DFT results

compound  symmetry  method  remark  bulk modulus [GPa]
InGaMo<sub>2</sub>O<sub>8</sub>  #164  PET-MAD-S 1.6 (machine-learned potential)  -  40
Lu<sub>2</sub>Se<sub>3</sub>  #12  PET-OMAD-S (machine-learned potential)  -  34
BaRhCoP2  I-4m2  DFT-HSE06  -  101
GaAl<sub>2</sub>PAs<sub>2</sub>  #44  DFT-PBEsol  -  76
LaCu  #62  PET-OMAD-S (machine-learned potential)  doubtful: it relaxed to a cell whose proportions differ from the given one's by over 8%  59
TiSi<sub>3</sub>C<sub>4</sub>  #156  GFN1-xTB (tight binding)  -  189
Lu2ZrN3  P-3m1  PET-OMAD-S (machine-learned potential)  -  215
Ir<sub>2</sub>In<sub>3</sub>  #164  MACE-MPA-0 (machine-learned potential)  -  119